{"compound": "2H-aluminum nitride", "system": "lithium–titanium defect pair (Li_Al–Ti_Al), charge +1, spin 1, about C1 symmetry, nucleus: Ti with 4 N at 1.84 to 1.94 Å, part of the defect, 5.0 Å from the atom with the most spin", "method": "DD-PBE0 on HSE06 geometries", "remark": "the ground state is unsure", "net spin within the atom's Voronoi cell [electrons]": 0.001}
{"compound": "KTaO3 crystallized in a perovskite lattice", "system": "(110) film at -2% biaxial strain, space group Cmmm, pseudocubic axes a ≤ b, single domain at 0 K and fixed strain", "method": "r2SCAN+rVV10 with PBEsol's Born charges and ε∞", "remark": "this method missed its lab check; functionals disagree on whether it's polar; the soft mode is very sensitive to the pseudopotentials", "large-signal out-of-plane permittivity over ±1 MV/cm": 197, "out-of-plane induced polarization at 1 MV/cm [μC/cm²]": 17.33, "energy-storage density W at 1 MV/cm normal to the film [J/cm³]": 5.67}
{"compound": "amorphous Ga-Zn mixed oxide with a molar Ga-to-Zn ratio of 2:1", "system": "H atom (neighbours Ga at 1.60 Å (which has 3 O), Zn at 1.97 Å (3 O); nearest O at 2.71 and 2.74 Å) at an O vacancy holding two H (charge 0; as two H on metals; the missing O was bonded to 2 Ga and 1 Zn; nearest metals Ga at 2.0 Å, Zn at 2.0 Å, Ga at 2.3 Å, Ga at 3.2 Å and Ga at 3.2 Å)", "method": "LAK on r2SCAN geometries", "remark": "such values missed their lab check, which had only other elements; a learned potential made the glass", "²H quadrupole coupling constant C_Q [MHz]": 0.085, "asymmetry parameter of the nuclear quadrupole interaction": 0.07}
{"compound": "slab model of the tetragonal ZrO2 (001) surface (P42/nmc, free-standing, 6 cation layers)", "system": "2 adsorbed HCl per face per 26 Å² surface unit cell, indices based on a 3.6 × 3.6 × 5.2 Å unit cell", "method": "HSE06 on r2SCAN+rVV10 geometries", "remark": "not checked against measurements; the bare film is only metastable; sensitive to the arrangement of H", "change in ionization potential relative to the bare film (from the bulk VBM, averaged over both surfaces) [eV]": 1.13}
{"compound": "hexagonal gallium(III) nitride", "system": "indium–magnesium defect pair (In_Ga–Mg_Ga), charge -1, Cs symmetry, local vibrational mode: the highest of 3, in a phonon gap", "method": "r2SCAN meta-GGA", "fraction of the mode's kinetic energy localized on the defect's Mg atom": 0.40, "mode kinetic energy fraction on the top contributor of 3 nearby Ga atoms": 0.09, "fraction of the mode's kinetic energy on a nearby Ga atom (2nd largest contribution among 3 such atoms)": 0.09, "fraction of the mode's kinetic energy on a nearby Ga atom (3rd largest contribution among 3 such atoms)": 0.04, "proportion of the vibrational mode's kinetic energy carried by an N neighbour 2.02 Å away from the Mg of the defect (greater share of 2 such neighbours)": 0.04, "proportion of the vibrational mode's kinetic energy carried by an N neighbour 2.02 Å away from the Mg of the defect (lesser share of 2 such neighbours)": 0.03}
{"compound": "gaseous ZrCl(OMe)2", "system": "name: chlorodimethoxozirconium", "method": "binary-encounter-Bethe (BEB) theory on G0W0 levels//ωB97X-D3(BJ)", "remark": "not checked against measurements", "electron-impact TICS at 8 eV [Å²]": 0.237, "electron-impact TICS at 10 eV [Å²]": 0.594, "electron-impact TICS at 12 eV [Å²]": 1.30, "electron-impact TICS at 15 eV [Å²]": 3.45, "electron-impact TICS at 20 eV [Å²]": 7.33, "electron-impact TICS at 30 eV [Å²]": 12.7}
{"compound": "gas-phase dissociation Hf(MeCp)(NMe2)2⁺ → Hf(MeCp)(NMe2) + NMe2⁺ (rearranged)", "method": "ωB97M-V//ωB97X-D3(BJ)", "remark": "not checked against measurements; a ground state's spin is unsure; spin-contaminated", "energy of dissociation at 0 K [eV]": 4.48}
{"compound": "an extra Ga atom in amorphous Ru50Zr50", "system": "relaxed from the largest voids, mean over sites", "method": "r2SCAN meta-GGA", "remark": "a learned potential made the glass", "Bader charge of Ga at the saddle point of the lowest-barrier hop [e]": -0.64, "Bader volume of Ga at the saddle point of the lowest-barrier hop [Å³]": 19.1, "local moment on the Ga atom at the top of the lowest migration barrier [Bohr magnetons]": 0, "d_min(Ga–X), X = any atom, at the lowest-energy-barrier saddle point [Å]": 2.45}
{"compound": "Ga vacancy near the interface of SiO2 on the polar faces of GaN", "system": "d = 5.9 Å from interface 1 into GaN, (0001) Ga-face of GaN abutting SiO2, NN: 4 N", "method": "HSE06 hybrid DFT", "remark": "one site in one model", "M_tot (spin) for charge state -3 [Bohr magnetons]": 0.00, "d_min(N–N) across the vacancy, q = -3 [Å]": 3.47}
{"compound": "ZrN(100) surface carrying 4.8 adsorbed oxygen atoms per nm², with no adsorbates beforehand", "system": "reaction O(g) → O(surface), cell area 0.84 nm²", "method": "r2SCAN+rVV10", "remark": "not checked against measurements; a rebuilt layer, which a real surface needn't reach", "mean reaction energy between zero coverage and this coverage [eV]": -7.14}
{"compound": "polar orthorhombic (Pca21) Hf0.5Zr0.5O2 with Ba on 3.12% of the cation sites and compensating vacancies on 1.56% of the O sites", "system": "(111) film at +1% biaxial strain, one quasi-random Zr16Hf15BaO63 cell, uniform polarization reversal with the polar and spacer layers swapping roles", "method": "r2SCAN+rVV10", "remark": "not checked against measurements", "ΔE(reversed − initial), same dopant site occupancy [meV per formula unit]": 23.2, "ferroelectric polarization P_s along c, half of the total reversal 2P_s [μC/cm²]": 47.3, "out-of-plane spontaneous polarization [μC/cm²]": 27.2}
{"compound": "amorphous In-Zn mixed oxide with a molar In-to-Zn ratio of 5:1", "system": "O atom (neighbours Zn at 1.98 Å (which has 4 O), In at 2.13 Å (4 O), In at 2.14 Å (6 O), In at 2.23 Å (6 O)), quenched structure 4, no defects, broadening of 1 eV, energy axis shifted so the ZnO peak matches experiment", "method": "r2SCAN with half a core hole", "remark": "not checked against measurements; a learned potential made the glass", "absorption cross-section at the only O K-edge peak [Mb]": 1.23}
{"compound": "acetic acid adsorbed on α-quartz SiO2(0001) with 9.7 F per nm²", "system": "molecular adsorption, coverage 0.70 nm⁻²", "method": "HSE06-D3//r2SCAN+rVV10", "remark": "not checked against measurements", "adsorption energy (negative if bound) [eV]": -0.37}
{"compound": "hafnon (hafnium orthosilicate)", "system": "phosphorus–vacancy defect pair (P_Si–V_Si), charge 0, C1 symmetry, local vibrational mode: the highest of 2, mainly a stretch of O-O", "method": "r2SCAN meta-GGA", "remark": "its lab check passed, but had no case like this; may lie within the host's longitudinal optical band", "vibrational frequency in the harmonic approximation [cm-1]": 1158}
{"compound": "bare Ni(111) substrate", "system": "ordered monolayer of the carboxylic acid C9H18O2 (R-COOH → RCOO* + ½ H2, R = octyl)", "method": "r2SCAN+rVV10 on rev-vdW-DF2 geometries", "remark": "this kind of calculation missed its lab check", "grafting density σ with minimum energy per molecule (σ = 3.85, 4.81 or 5.5) [molecules/nm²]": 3.85}
{"compound": "interstitial H in amorphous In2O3 (in cells of 150 atoms)", "system": "electron chemical potential at the CBM, ½H2 as the reservoir", "method": "DD-PBE0", "remark": "a learned potential made the glass; not checked against measurements; some of its traps are shallow in r2SCAN, and may ionise in a larger cell", "standard deviation of the formation energy over sites, charge state -1 [eV]": 0.75}